Computed values

r2SCAN + T-matrix and Boltzmann transport run on rocksalt magnesium monoxide, Ca replacing Mg, N_defect = 1E+20 cm-3, zero defect charge (remark: this method missed its lab check) finished: reduction of the lattice thermal conductivity at 300 K = 12 %, added thermal resistivity at 300 K = 2.5 m K/kW
PBEsol (partly with r2SCAN force constants) + T-matrix and Boltzmann transport run on monoclinic hafnium(IV) oxide, interstitial H atom, q = -1, defect density 1×10²⁰ cm⁻³, without phonon-carrier scattering, orientational average (remark: the same calculation in r2SCAN missed its lab check on dopants that give free carriers; the defect's scattering is probably a little low; the host's anharmonic force constants fit less well than usual) finished: reduction of the lattice thermal conductivity at 300 K = 13 %, added thermal resistivity at 300 K = 11 m K/kW
HSE06 (partly with r2SCAN force constants) + T-matrix and Boltzmann transport run on 4H-carborundum (P6₃mc, No. 186), As replacing C, 4H, hex. C site, net charge +1, 1E+20 defects/cc, excl. free-carrier scattering, orientation avg. (remark: the same calculation in r2SCAN missed its lab check on dopants that give free carriers; the defect's scattering is probably a little low) finished: reduction of the lattice thermal conductivity at 300 K = 59 %, added thermal resistivity at 300 K = 3.0 m K/kW
r2SCAN + T-matrix and Boltzmann transport run on diamond cubic elemental silicon (Fd-3m, No. 227), Mo on a lattice site, neutral defect with 2 unpaired electrons, concentration 1 × 10²⁰ cm⁻³ (remark: this method missed its lab check; leaves out scattering by the defect's spin or reorientation) finished: reduction of the lattice thermal conductivity at 300 K = 56 %, added thermal resistivity at 300 K = 7.8 m K/kW
HSE06 (partly with r2SCAN force constants) + T-matrix and Boltzmann transport run on zincblende indium monophosphide, Mg replacing In, N_defect = 1e20 cm^-3, charge state -1, free-carrier scattering omitted (remark: the same calculation in r2SCAN missed its lab check on dopants that give free carriers; the defect's scattering is probably a little low; the change in the bonds probably reaches beyond the atoms calculated) finished: reduction of the lattice thermal conductivity at 300 K = 51 %, added thermal resistivity at 300 K = 15 m K/kW
PBEsol (partly with r2SCAN force constants) + T-matrix and Boltzmann transport run on zincblende gallium monoarsenide, interstitial Cu atom, N_defect = 1e20 cm^-3, charge state +1, free-carrier scattering omitted (remark: the same calculation in r2SCAN missed its lab check on dopants that give free carriers; the defect's scattering is probably a little low; rough, as an atom is too loosely held to be harmonic; rough, as it relaxed to another structure than r2SCAN's; that move may be an artifact of one k-point) finished: reduction of the lattice thermal conductivity at 300 K = 49 %, added thermal resistivity at 300 K = 27 m K/kW
PBEsol (partly with r2SCAN force constants) + T-matrix and Boltzmann transport run on diamond-cubic Ge (Fd-3m), P on Ge's site, charge +1, no free-carrier scattering, 1e20 defects/cm³ (remark: the same calculation in r2SCAN missed its lab check on dopants that give free carriers; the host's gap nearly or wholly closes in this functional) finished: reduction of the lattice thermal conductivity at 300 K = 11 %, added thermal resistivity at 300 K = 2.5 m K/kW
HSE06 (partly with r2SCAN force constants) + T-matrix and Boltzmann transport run on carbon (Fd-3m, No. 227), F on a lattice site, defect charge -1, spin moment 2 μB, concentration 1·10²⁰ cm⁻³, neglecting scattering by free electrons and holes (remark: the same calculation in r2SCAN missed its lab check on dopants that give free carriers; leaves out scattering by the defect's spin or reorientation; from a small supercell, whose images affect the defect strongly) finished: reduction of the lattice thermal conductivity at 300 K = 74 %, added thermal resistivity at 300 K = 1.1 m K/kW
PBEsol (partly with r2SCAN force constants) + T-matrix and Boltzmann transport run on wurtzite gallium mononitride, interstitial Li atom, q = +1, defect density 1×10²⁰ cm⁻³, without phonon-carrier scattering, orientational average (remark: the same calculation in r2SCAN missed its lab check on dopants that give free carriers; the defect's scattering is probably a little low) finished: reduction of the lattice thermal conductivity at 300 K = 32 %, added thermal resistivity at 300 K = 2.1 m K/kW
PBEsol (partly with r2SCAN force constants) + T-matrix and Boltzmann transport run on α-aluminum(III) oxide (R-3c, No. 167), Y replacing Al, charge state 0, defect concentration 1×10²⁰ cm⁻³, orientational average (remark: the same calculation in r2SCAN missed its lab check) finished: reduction of the lattice thermal conductivity at 300 K = 28 %, added thermal resistivity at 300 K = 11 m K/kW
r2SCAN + T-matrix and Boltzmann transport run on zincblende GeSi, La replacing Ge, 1×10²⁰ cm⁻³ of off-center lanthanum in the -1 charge state, interstitial-like with an adjacent vacancy, ordered host model, no scattering by free electrons or holes (remark: this method missed its lab check on dopants that give free carriers; the real, disordered material conducts heat much less well; rough, as an atom is too loosely held to be harmonic) finished: reduction of the lattice thermal conductivity at 300 K = 83 %, added thermal resistivity at 300 K = 39 m K/kW
PBEsol (partly with r2SCAN force constants) + T-matrix and Boltzmann transport run on wurtzite AlN (P63mc), Sb on Al's site, charge +2, no free-carrier scattering, 1e20 defects/cm³, averaged over directions (remark: the same calculation in r2SCAN missed its lab check on dopants that give free carriers; the defect's scattering is probably a little low) finished: reduction of the lattice thermal conductivity at 300 K = 63 %, added thermal resistivity at 300 K = 5.4 m K/kW
PBEsol (partly with r2SCAN force constants) + T-matrix and Boltzmann transport run on wurtzite zinc monoxide (P6₃mc, No. 186), Ge replacing Zn, q = +2, defect density 1×10²⁰ cm⁻³, without phonon-carrier scattering, orientational average (remark: the same calculation in r2SCAN missed its lab check on dopants that give free carriers; the defect's scattering is probably a little low) finished: reduction of the lattice thermal conductivity at 300 K = 21 %, added thermal resistivity at 300 K = 5.8 m K/kW
HSE06 (partly with r2SCAN force constants) + T-matrix and Boltzmann transport run on zinc-blende AlP (F-43m), H on P's site, charge +2, H relaxed off the site, no free-carrier scattering, 1e20 defects/cm³ (remark: the same calculation in r2SCAN missed its lab check on dopants that give free carriers; the defect's scattering is probably a little low) finished: reduction of the lattice thermal conductivity at 300 K = 62 %, added thermal resistivity at 300 K = 16 m K/kW
r2SCAN + T-matrix and Boltzmann transport run on IGZO (R3m, No. 160), oxygen monovacancy (V_O), ordered model, O site with 1 Ga and 3 Zn nearest neighbors, neutral defect density 1e20 cm⁻³, isotropic average (remark: this method missed its lab check; the real, disordered material conducts heat much less well; probably a little high, from the phonon mesh; a lower structure may have been missed; this charge state may not be the stable one) finished: reduction of the lattice thermal conductivity at 300 K = 23 %, added thermal resistivity at 300 K = 12 m K/kW
r2SCAN + T-matrix and Boltzmann transport run on cubic boron monophosphide, As replacing P, N_defect = 1E+20 cm-3, zero defect charge (remark: this method missed its lab check) finished: reduction of the lattice thermal conductivity at 300 K = 57 %, added thermal resistivity at 300 K = 2.8 m K/kW
r2SCAN + T-matrix and Boltzmann transport run on BN (F-43m), P on B's site, neutral, 1e20 defects/cm³ (remark: this method missed its lab check) finished: reduction of the lattice thermal conductivity at 300 K = 55 %, added thermal resistivity at 300 K = 1.5 m K/kW
r2SCAN + T-matrix and Boltzmann transport run on cubic boron monoarsenide (F-43m, No. 216), interstitial Fe atom, neutral defect with 2 unpaired electrons, concentration 1 × 10²⁰ cm⁻³ (remark: this method missed its lab check; leaves out scattering by the defect's spin or reorientation) finished: reduction of the lattice thermal conductivity at 300 K = 90 %, added thermal resistivity at 300 K = 6.3 m K/kW
r2SCAN + T-matrix and Boltzmann transport run on β-gallium sesquioxide, Li replacing Ga, Ga_tet site, -2 charge state, n_def = 1×10²⁰ cm⁻³, scattering by free carriers not included, isotropic average (remark: this method missed its lab check on dopants that give free carriers; the defect's scattering is probably a little low; the change in the bonds probably reaches beyond the atoms calculated; probably a little high, from the phonon mesh) finished: reduction of the lattice thermal conductivity at 300 K = 12 %, added thermal resistivity at 300 K = 7.4 m K/kW
PBEsol (partly with r2SCAN force constants) + T-matrix and Boltzmann transport run on zinc-blende AlAs (F-43m), B on Al's site, neutral, 1e20 defects/cm³ (remark: the same calculation in r2SCAN missed its lab check) finished: reduction of the lattice thermal conductivity at 300 K = 37 %, added thermal resistivity at 300 K = 8.2 m K/kW
HSE06 (partly with r2SCAN force constants) + T-matrix and Boltzmann transport run on β-trisilicon tetranitride, Sc replacing Si, q = -1, defect density 1×10²⁰ cm⁻³, without phonon-carrier scattering, orientational average (remark: the same calculation in r2SCAN missed its lab check on dopants that give free carriers; the defect's scattering is probably a little low; this method makes the pure crystal's conductivity far too high; a defect's relative effect may be much too large) finished: reduction of the lattice thermal conductivity at 300 K = 60 %